First-principles data

Compound  Symmetry  System  Theory  Remark  Result
weberite-type Ag2F7FeZn  -  -  r2SCAN with spin–orbit coupling  -  orbital magnetic moment of iron with spins along c 0.013 Bohr magnetons; orbital magnetic moment of iron with spins along the b axis 0.013 Bohr magnetons
norsethite BaC2MgO6  R-3c, #167  vanadium at the Mg position, in the growth regime where the defect forms most readily  r2SCAN with HSE06 band edges  -  E_f(q = +3, E_F = E_VBM) -4.17 eV; E_f(q = +2, E_F = E_VBM) -3.93 eV; E_f(q = +1, E_F = E_VBM) -2.44 eV; E_f(q = 0, E_F = E_VBM) 0.89 eV; E_f(q = -1, E_F = E_VBM) 6.47 eV; E_f(q = -2, E_F = E_VBM) 12.36 eV
Hf-Ti-Fe compound Hf5TiFe4  P4/mmm, #123  -  DFT (r2SCAN)  -  net magnetic moment μ 0.0 μB/atom
O19Ta6Te2  P6_3/m, #176  W at the Ta position (W(Ta)), in the growth regime where the defect forms most readily  r2SCAN+rVV10 with HSE06 band edges  -  E_f(q = +1, E_F = E_VBM) -2.07 eV; E_f(q = 0, E_F = E_VBM) 1.20 eV; E_f(q = -1, E_F = E_VBM) 4.97 eV
cerium hafnium oxide CeHf7O16  P1, #1  -  DFT (r2SCAN)  -  effective mass of the hole polaron 6.8 mₑ
Zr-Pt-Au compound Zr4PtAu  P4/mcc, #124  197Au Mössbauer resonance  DFT (r2SCAN)  -  quadrupolar splitting for Au 0.51 mm/s; V_zz(Au) 4.79 ×10²¹ V/m²; Au quadrupolar asymmetry parameter η_Q 0.00
copper magnesium oxide Cu6MgO8  Fm-3m, #225  -  DFT (r2SCAN)  -  Weiss temperature θ_W 32 K
scandium manganese ruthenium carbide ScMnRu2C  P4/mmm, #123  -  r2SCAN with spin–orbit coupling  -  orbital magnetic moment of manganese with spins along c 0.022 Bohr magnetons; orbital moment μ_L of Mn for spins parallel to the a axis 0.036 Bohr magnetons
iron cobalt silicide Fe4CoSi  P4/mmm, #123  -  r2SCAN with spin–orbit coupling  -  magneto-crystalline anisotropy energy density K_MCA -1.88 MJ/m³; E_MCA -0.16 meV per magnetic atom
barium iridium indium nitride Ba2IrInN  P4/mmm, #123  -  r2SCAN+rVV10  -  N quadrupolar asymmetry parameter η_Q 0.03
CaGeO3 wollastonite  -  N at the O position (N(O)), crystallographic site 2i, (x, y, z) = (0.26, 0.32, 0.27)  r2SCAN with HSE06 band edges  -  N_unpaired (q = +1) 0.00
KYTe2  R-3m  -  r2SCAN with spin–orbit coupling  -  intrinsic conductivity per unit relaxation time (σ/τ) at T = 600 K 1.5e-05 ×10¹⁸ per Ω m s
Bi (0001)/Si-terminated CoSi (111)  -  -  r2SCAN+rVV10  -  work of adhesion (capped at twice the metal surface energy) 0.71 J m⁻²
Ir-Pd-Al compound IrPd2Al8  C2/m, #12  -  DFT (r2SCAN)  -  V_zz(Ir) 19.8 ×10²¹ V/m²; Ir quadrupolar asymmetry parameter η_Q 0.83; magnitude of C_Q(Ir) 390 MHz; position of the highest-frequency peak in the iridium NQR spectrum 216 MHz
tetragonal PbTiO3 (100) deposited on MgB4 (100)  -  -  r2SCAN+rVV10  -  dipole potential step across the interface -0.01 eV
Y-Ir-In compound YIrIn5  P4/mmm, #123  -  DFT (r2SCAN)  -  V_zz(Ir) 4.42 ×10²¹ V/m²; Ir quadrupolar asymmetry parameter η_Q 0.00; magnitude of C_Q(Ir) 87.2 MHz; position of the highest-frequency peak in the iridium NQR spectrum 43.6 MHz
C15H9NO3  P21  -  r2SCAN+rVV10  -  average QTAIM charge of H 0.07 e
C16H13AuCl4N2  Pc, #7  197Au Mössbauer resonance  r2SCAN+rVV10  -  quadrupolar splitting for Au -0.13 mm/s; V_zz(Au) -1.20 ×10²¹ V/m²; Au quadrupolar asymmetry parameter η_Q 0.52
TiPtGe (100) deposited on Ba3P4 (110)  -  -  r2SCAN+rVV10  -  dipole potential step across the interface 2.04 eV
Cr4GaAl  Cmmm  -  r2SCAN with spin–orbit coupling  -  magneto-crystalline anisotropy energy density K_MCA 0.12 MJ/m³; E_MCA 0.015 meV per magnetic atom
AgZn on InGaP2(001)  -  -  r2SCAN with HSE06 band edges  this method failed its lab check  E_c − E_F at the interface 0.92 eV; E_F − E_v at the interface 0.81 eV
Mg2IrBi  P4/mmm  -  DFT (r2SCAN)  -  magnitude of C_Q(Ir) 401 MHz; position of the highest-frequency peak in the iridium NQR spectrum 201 MHz
Nb-Co-Ni-Pt compound NbCoNiPt  Pmmm, #47  -  DFT (r2SCAN)  -  V_zz(Pt) 3.38 ×10²¹ V/m²; Pt quadrupolar asymmetry parameter η_Q 0.01
calcium zinc oxide CaZn3O4  Cm, #8  Cl at the O position (Cl(O)), 2a (0.31, 0, 0.29), allowed μ_i giving the lowest defect ΔH_f  r2SCAN with HSE06 band edges  further charges may be stable  E_f(q = 0, E_F = E_VBM) 0.30 eV
KLuO7P2  P2_1/c, #14  at T = 300 K  DFT (r2SCAN)  -  median free path of the heat carriers 5.1 nm; median τ of heat-carrying phonons 2.5 ps
half-Heusler AuErSn  -  -  GW (G0W0@HSE06)  4f levels left out  calculated VBM–CBM gap 0.2 eV
AuCu3-type Pt3Tm  -  -  DFT (r2SCAN)  -  V_zz(Pt) -9.06 ×10²¹ V/m²; Pt quadrupolar asymmetry parameter η_Q 0.00
Ta-W-Mo compound Ta3WMo  C2/m, #12  -  DFT (r2SCAN)  -  real part of the dielectric constant at a wavelength of 633 nm -0.26
Y-Ga-Al compound Y4GaAl  C2/c, #15  -  DFT (r2SCAN)  -  magnitude of C_Q(Al) 9.87 MHz; position of the highest-frequency peak in the aluminum NQR spectrum 2.80 MHz
V-Ni-Ir-Ga compound VNiIrGa  I-4m2, #119  -  r2SCAN with spin–orbit coupling  -  magneto-crystalline anisotropy energy density K_MCA 0.54 MJ/m³; E_MCA 0.087 meV per magnetic atom; μ₀H_K 6.1 T; magnetic hardness parameter 3.72; theoretical limit of the magnetic energy product (BH)_max 10 kJ/m³
potassium silver rhenium bromide KAg2ReBr8  P-1, #2  -  r2SCAN+rVV10 shifted to the HSE06 gap  -  direct absorption coefficient at 589 nm 6.8 per μm
MnPd4Ag3  I4/mmm  -  r2SCAN with spin–orbit coupling  -  magneto-crystalline anisotropy energy density K_MCA -0.070 MJ/m³; E_MCA -0.055 meV per magnetic atom